At the HSE06 level, NaSbO3 (Fddd) shows a computed least direct gap of 4.32 eV, a density of 4.90 g/cm³ and an energy above competing phases of 61 meV/atom. Experimentally, NaSbO3 (R-3) has a density of 4.8 g/cm³ (powder, commercial grade, about 95% pure). Experimentally, NaSbO3 (ilmenite, R-3) has a band gap of 3.6 eV.
According to HSE06, trigonal MgAl3TiN5 (P3m1) has a computed least direct gap of 2.91 eV and a density of 3.51 g/cm³.